Computed values

free-standing (001) slab of polar orthorhombic (Pca21) HfO$_2$ with 3 cation layers, P$_s$ along c, 1×2 surface mesh, O²⁻ added to and removed from the positive and negative faces respectively, 1 each per 52 Å² cell
functional: one-shot HSE06 on r²SCAN+rVV10 orbitals and geometries
remark: not checked against measurements; it may have no barrier to the lower form; only metastable; the k-mesh can miss a band edge
ionization potential (IP) on the positive-polarization side: 8.75 eV
IP on the negative side of the polarization: 7.98 eV
electron affinity χ of the positively poled surface: 3.87 eV
EA of the negatively polarized surface: 3.10 eV
calculated band-gap energy (counting any surface states): 4.88 eV

Pbcn Hf$_{0.5}$Zr$_{0.5}$O$_2$ (010) slab in vacuum (5 cation layers), indices in the a, b, c = 4.9, 5.7, 5.2 Å setting, Hf/Zr alternating plane by plane, adsorbate-free
functional: HSE06 on r²SCAN+rVV10 geometries
remark: not checked against measurements; the k-mesh can miss a band edge
depth of the valence band maximum below the higher of the two surface vacuum levels: 7.97 eV
ionization energy of the surface with the lower vacuum level: 7.75 eV
higher-vacuum-level-side electron affinity: 2.63 eV
χ (surface with lower E$_{vac}$): 2.40 eV
calculated band-gap energy (counting any surface states): 5.34 eV

free-standing (010) slab of polar orthorhombic (Pca21) ZrO$_2$ with 6 cation layers, polar c axis, +1.5% in-plane biaxial strain, unpassivated
functional: one-shot HSE06 on r²SCAN+rVV10 orbitals and geometries
remark: this method missed its lab check; it may have no barrier to the lower form; only metastable; the k-mesh can miss a band edge
E$_{vac}$ − E$_{VBM}$(bulk) averaged over both surfaces: 8.52 eV